DFT results

According to ωB97M-V/C-PCM//B3LYP-D4, Si(SiH3)3-Br + H2O (aqueous Si-Br cleavage assisted by H3PO4, cluster model of halogen-etched Si) (associative attack at 1 molar etchant, with 3 more water molecules included explicitly) (remark: this method missed its lab check; no saddle was found, so a constrained structure stands in for it) has a relative Gibbs energy of TS1 (Si-O formation, 25 °C, separated reactants taken as zero) of 46.1 kJ/mol.
At the ωB97M-V/SMD//B3LYP-D4 level, the hydrolysis of the Si-Si bond in Si(SiH3)2F-SiH3 (a cluster model of silicon) in aqueous solution (associative mechanism, in pure water, 3 extra water molecules treated explicitly) (remark: this method missed its lab check; in ωB97M-V/SMD it lies below a neighboring minimum, so is no barrier from that side) shows a Gibbs activation energy ΔG‡ of TS1 measured from the separate reactants (2 H transfers with formation of the Si-O bond, 25 °C) of 71.7 kJ/mol.
At the r2SCAN-D4/SMD//B3LYP-D4 level, aqueous-phase rupture of the Si–O linkage by H2O, facilitated by H3PO4, in titanium silicate modeled as the cluster Si(OH)3-OTi(OH)3 (associative attack at 1 molar etchant, with 3 more water molecules included explicitly) (remark: this method missed its lab check; in ωB97M-V/SMD it lies below a neighboring minimum, so is no barrier from that side; includes the metal's uptake of water; the metal may hold too few waters; forms with a further bridge, which can be much lower, were left out) shows a relative Gibbs energy of TS1 (Si-O formation, 25 °C, separated reactants taken as zero) of 47.8 kJ/mol.
According to ωB97M-V/C-PCM//B3LYP-D4, the aqueous oxidation of the Ge-H bond of Ge(GeH3)2F-H (a cluster model of germanium) by peracetic acid (3 further explicit waters, etchant at 1 mol/L, multistep oxidation) (remark: this method missed its lab check; no saddle was found, so a constrained structure stands in for it) has a relative Gibbs energy of TS1 (Ge-O formation, 25 °C, separated reactants taken as zero) of 45.2 kJ/mol.
At the LC-ωPBE-D3(BJ)/SMD//B3LYP-D4 level, the oxidation of the Si-Si bond in the silicon cluster model Si(OH)3-SiH3 by H2O2 in aqueous solution (3 additional explicit water molecules, 1 M etchant, stepwise oxidation) (remark: this method missed its lab check; in ωB97M-V/SMD it lies below a neighboring minimum, so is no barrier from that side) shows a Gibbs free energy of the first transition state (Si-O bond formation and H transfer) relative to the separated reactants at 25 °C of 73.6 kJ/mol and a Gibbs free energy change from the isolated reactants to the second transition state (hydrogen transfer) at 25 °C of 69.4 kJ/mol.
According to ωB97M-V/C-PCM//B3LYP-D4, the aqueous cleavage of the Si-Cl bond of Si(SiH3)3-Cl (a cluster model of silicon after a halogen's etch) by HO2⁻ (keeping its O-O bond) (3 further explicit waters, etchant at 1 mol/L, associative path) (remark: this method missed its lab check; no saddle was found, so a constrained structure stands in for it; in ωB97M-V/SMD it lies below a neighboring minimum, so is no barrier from that side) has a relative Gibbs energy of TS1 (Si-O formation, 25 °C, separated reactants taken as zero) of 28.5 kJ/mol.
At the PBE0-D3(BJ)/SMD//B3LYP-D4 level, Ge-Ge bond oxidation by HO2⁻ in water (Ge cluster model Ge(GeH3)3-GeH3) (3 additional explicit water molecules, 1 M etchant, stepwise oxidation) (remark: this method missed its lab check; no saddle was found, so a constrained structure stands in for it) shows a ΔG(TS1) vs. separated reactants (Ge-O forms, Ge-Ge breaks, 25 °C) of 80.1 kJ/mol.
At the PBE0-D3(BJ)/SMD//B3LYP-D4 level, the aqueous cleavage of the Ge-O bond of GeH2(GeH3)-OH (a cluster model of germanium) by HF with H3O⁺ (3 additional explicit water molecules, 1 M preassociated etchant, associative pathway) (remark: this method missed its lab check; in ωB97M-V/SMD it lies below a neighboring minimum, so is no barrier from that side) shows a Gibbs free energy of the first transition state (Ge-F bond formation and H transfer) relative to the separated reactants at 25 °C of 16.8 kJ/mol.
At the ωB97M-V/C-PCM//B3LYP-D4 level, aqueous-phase rupture of the Ge–O linkage in Ge(OH)2F-OSiH3, a cluster mimicking the oxide on SiGe, by HF in the presence of H3O⁺ (3 additional explicit water molecules, 1 M preassociated etchant, associative pathway) (remark: this method missed its lab check; in ωB97M-V/SMD it lies below a neighboring minimum, so is no barrier from that side) shows a Gibbs free energy of the first transition state (Ge-F bond formation and H transfer) relative to the separated reactants at 25 °C of 36.2 kJ/mol, a Gibbs free energy change from the isolated reactants to the second transition state (hydrogen transfer) at 25 °C of 27.2 kJ/mol and a free energy ΔG at 25 °C of transition state 5 (transfer of hydrogen) relative to the free reactants of 10.0 kJ/mol.
At the r2SCAN-D4/SMD//B3LYP-D4 level, the aqueous cleavage of the Si-N bond of Si(OH)2-NH in the ring Si(OH)2NH(SiH2NH) (a cluster model of silicon nitride) by HF with H3O⁺ (3 additional explicit water molecules, 1 M preassociated etchant, associative pathway) (remark: this method missed its lab check; in ωB97M-V/SMD it lies below a neighboring minimum, so is no barrier from that side) shows a Gibbs activation energy ΔG‡ of TS1 measured from the separate reactants (2 H transfers with formation of the Si-F bond, 25 °C) of -9.4 kJ/mol.
At the LC-ωPBE-D3(BJ)/SMD//B3LYP-D4 level, the aqueous cleavage of the Ge-H bond of GeH3-H by OH⁻ (3 further explicit waters, etchant at 1 mol/L, associative path) (remark: this method missed its lab check; in ωB97M-V/SMD it lies below a neighboring minimum, so is no barrier from that side) shows a relative Gibbs energy of TS1 (Ge-O formation, 25 °C, separated reactants taken as zero) of 109.4 kJ/mol.
At the ωB97M-V/SMD//B3LYP-D4 level, the aqueous oxidation of the Si-Si bond of Si(OSiH3)(SiH3)2-SiH3 (a cluster model of silicon under its native oxide) by H2O2 (3 additional explicit water molecules, 1 M etchant, stepwise oxidation) (remark: this method missed its lab check; in ωB97M-V/SMD it lies below a neighboring minimum, so is no barrier from that side) shows a Gibbs activation energy ΔG‡ of TS1 measured from the separate reactants (2 H transfers with formation of the Si-O bond, 25 °C) of 81.8 kJ/mol.
At the PBE0-D3(BJ)/SMD//B3LYP-D4 level, Ge-H bond cleavage in GeH2(SiH3)-H (SiGe cluster model) by aqueous OH⁻ (adduct-free direct pathway, 1 M etchant, 3 added explicit waters) (remark: this method missed its lab check; no saddle was found, so a constrained structure stands in for it) shows a G_rel of the first TS (Ge-O forming, Ge-H breaking) at 25 °C, referenced to the free reactants of 121.8 kJ/mol.
At the ωB97M-V/SMD//B3LYP-D4 level, aqueous Ge–N bond cleavage by HF and H3O⁺ in the Ge(OH)3-NH2 cluster model of an oxidized germanium nitride surface (3 additional explicit water molecules, 1 M preassociated etchant, associative pathway) (remark: this method missed its lab check; in ωB97M-V/SMD it lies below a neighboring minimum, so is no barrier from that side) shows a Gibbs free energy of the first transition state (Ge-F bond formation and H transfer) relative to the separated reactants at 25 °C of -16.3 kJ/mol.
At the ωB97M-V/SMD//B3LYP-D4 level, the aqueous cleavage of the Si-N bond of SiF3-NHSiH3 (a cluster model of silicon nitride) by acetic acid (associative attack at 1 molar etchant, with 3 more water molecules included explicitly) (remark: this method missed its lab check; no saddle was found, so a constrained structure stands in for it; in ωB97M-V/SMD it lies below a neighboring minimum, so is no barrier from that side) shows a relative Gibbs energy of TS1 (Si-O formation, 25 °C, separated reactants taken as zero) of 18.3 kJ/mol.
According to r2SCAN-D4/SMD//B3LYP-D4, the W–O bond-breaking reaction of the WO3 model cluster WO2(OH)-OWO2OH with HO2⁻ (O–O bond retained) in water (plus 3 explicit H2O, etchant conc. 1 M, route beginning with attachment of the incoming group to the metal) (remark: this method missed its lab check; the vibrations don't confirm a saddle; includes the metal's uptake of water; the metal may hold too few waters; forms with a further bridge, which can be much lower, were left out) has a relative Gibbs energy of TS1 (W-O formation, 25 °C, separated reactants taken as zero) of -82.5 kJ/mol.
According to LC-ωPBE-D3(BJ)/SMD//B3LYP-D4, the Si–H bond-breaking reaction of SiGe with HF in aqueous media (cluster model: SiH2(GeH3)–H) (associative attack at 1 molar etchant, with 3 more water molecules included explicitly) (remark: this method missed its lab check; in ωB97M-V/SMD it lies below a neighboring minimum, so is no barrier from that side) has a Gibbs activation energy ΔG‡ of TS1 measured from the separate reactants (2 H transfers with formation of the Si-F bond, 25 °C) of 75.7 kJ/mol.
At the LC-ωPBE-D3(BJ)/SMD//B3LYP-D4 level, the splitting of NbO(OH)2-ONbO(OH)2 (Nb2O5 model cluster) at the Nb–O bond by H2O2 (its O–O bond remaining unbroken) under aqueous conditions (plus 3 explicit H2O, etchant conc. 1 M, route beginning with attachment of the incoming group to the metal) (remark: this method missed its lab check; in ωB97M-V/SMD it lies below a neighboring minimum, so is no barrier from that side; includes the metal's uptake of water; the metal may hold too few waters; forms with a further bridge, which can be much lower, were left out) shows a relative Gibbs energy of TS1 (Nb-O formation, 25 °C, separated reactants taken as zero) of -2.1 kJ/mol and a Gibbs free energy of TS3 (Nb–O bond formation with H transfer) relative to the separated reactants at 25 °C of -16.5 kJ/mol.
At the r2SCAN-D4/SMD//B3LYP-D4 level, the oxidation of the Si-Si bond in the silicon cluster model Si(SiH3)(OH)2-SiH3 by H2O2 in aqueous solution (3 additional explicit water molecules, 1 M etchant, stepwise oxidation) (remark: this method missed its lab check; in ωB97M-V/SMD it lies below a neighboring minimum, so is no barrier from that side) shows a Gibbs free energy of the first transition state (Si-O bond formation and H transfer) relative to the separated reactants at 25 °C of 53.3 kJ/mol.
At the PBE0-D3(BJ)/SMD//B3LYP-D4 level, Ge-Ge bond cleavage by HF in the germanium cluster model GeHF2-GeH3 in water (associative attack at 1 molar etchant, with 3 more water molecules included explicitly) (remark: this method missed its lab check; in ωB97M-V/SMD it lies below a neighboring minimum, so is no barrier from that side) shows a Gibbs free energy of the first transition state (Ge-F bond formation and H transfer) relative to the separated reactants at 25 °C of 27.2 kJ/mol and a Gibbs free energy of TS3 (H transfer) relative to the separated reactants at 25 °C of 152.0 kJ/mol.
According to r2SCAN-D4/SMD//B3LYP-D4, neutral aqueous hydrolysis of Si(OH)3–OSi(OH)F2 (a cluster mimicking SiO2) at the Si–O bond (associative mechanism, in pure water, 3 extra water molecules treated explicitly) (remark: this method missed its lab check; in ωB97M-V/SMD it lies below a neighboring minimum, so is no barrier from that side) has a Gibbs activation energy ΔG‡ of TS1 measured from the separate reactants (2 H transfers with formation of the Si-O bond, 25 °C) of 48.6 kJ/mol and a free-energy change from the separated reactants to the second transition state (Si–O bond scission accompanied by hydrogen transfer) at 25 °C of 55.7 kJ/mol.
According to ωB97M-V/C-PCM//B3LYP-D4, Si-O bond breaking by F⁻(aq) in SiO2 modeled as a Si(OH)F2-OSiH3 cluster (associative attack at 1 molar etchant, with 6 more water molecules included explicitly) (remark: this method missed its lab check; in ωB97M-V/SMD it lies below a neighboring minimum, so is no barrier from that side) has a relative Gibbs energy of TS1 (Si-F formation, 25 °C, separated reactants taken as zero) of 12.1 kJ/mol, a Gibbs free energy of TS3 (H transfer) relative to the separated reactants at 25 °C of 28.9 kJ/mol and a G_rel of the 4th TS (H transfer, 25 °C, zero at separated reactants) of 27.1 kJ/mol.
According to ωB97M-V/C-PCM//B3LYP-D4, the aqueous cleavage of the Si-N bond of SiF3-NHSiH3 (a cluster model of silicon nitride) by NH2OH (by its O) (associative attack at 1 molar etchant, with 3 more water molecules included explicitly) (remark: this method missed its lab check; no saddle was found, so a constrained structure stands in for it) has a relative Gibbs energy of TS1 (Si-O formation, 25 °C, separated reactants taken as zero) of 37.0 kJ/mol.
According to LC-ωPBE-D3(BJ)/SMD//B3LYP-D4, Si-O acid hydrolysis of SiF3-OSi(NH2)3 (SiON cluster model) by H3O⁺(aq) (associative attack at 1 molar etchant, with 3 more water molecules included explicitly) (remark: this method missed its lab check; no saddle was found, so a constrained structure stands in for it) has a relative Gibbs energy of TS1 (Si-O formation, 25 °C, separated reactants taken as zero) of 4.0 kJ/mol.